Calculated properties

r2SCAN meta-GGA gives the (100) surface of cubic SrIrP (P213, No. 198) (P-terminated, with Sr beneath) a direction-averaged surface stress (tensile positive) of 0.6 N/m.
r2SCAN meta-GGA predicts that the (100) surface of orthorhombic potassium cyanide (KCN) (Pmmn, No. 59) (KCN-terminated, with KCN beneath) has a direction-averaged surface stress (tensile positive) of -0.2 N/m.
r2SCAN meta-GGA predicts that the (211) surface of tetragonal Sc2Co (I4/mcm, No. 140) (Co-terminated, with Sc beneath) has a direction-averaged surface stress (tensile positive) of 0.5 N/m.
r²SCAN+rVV10 predicts that the (101) surface of tetragonal YAgBi2 (P4/nmm, No. 129) (Bi-terminated, with AgBi beneath) has a direction-averaged surface stress (tensile positive) of 1.5 N/m.
r2SCAN meta-GGA gives the (010) surface of monoclinic Sc6Te2Se (C2/m, No. 12) (Sc6Te2Se-terminated, with Sc6Te2Se beneath) a direction-averaged surface stress (tensile positive) of 1.0 N/m.
r2SCAN meta-GGA gives the (11-20) surface of rhombohedral Ag3BiS3 (R3c, No. 161) (Ag-terminated, with AgS2 beneath) a direction-averaged surface stress (tensile positive) of -0.6 N/m.
r2SCAN meta-GGA gives the (100) surface of tetragonal MgHfZrPd (P4mm, No. 99) (terminated by a half layer of ZrPd, with MgHf beneath) a direction-averaged surface stress (tensile positive) of 2.2 N/m.
r2SCAN meta-GGA gives the (0001) surface of hexagonal Ba3In2Al3 (P63/mmc, No. 194) (terminated by a half layer of Ba, with In beneath) a direction-averaged surface stress (tensile positive) of 0.3 N/m.
r²SCAN+rVV10 gives the (110) surface of orthorhombic ordered Hg0.75Cd0.25Te (Pmn21, No. 31) (HgTe-terminated, with HgTe, HgTe and CdTe beneath) a direction-averaged surface stress (tensile positive) of 0.2 N/m.
r²SCAN+rVV10 gives the (10-1) surface of monoclinic scandium(III) telluride (Sc2Te3) (P21/m, No. 11) (Te-terminated, with Te and Sc beneath) a direction-averaged surface stress (tensile positive) of 0.4 N/m.
r2SCAN meta-GGA predicts that the (13-1) surface of monoclinic Ag2Ni2AsO6 (C2/m, No. 12) (O-terminated, with 2 O beneath) has a direction-averaged surface stress (tensile positive) of 1.4 N/m.
r2SCAN meta-GGA gives the (001) surface of YScIr2 (P4/mmm) (ending in half a plane of Y over Ir) a direction-averaged surface stress (tensile positive) of 4.0 N/m.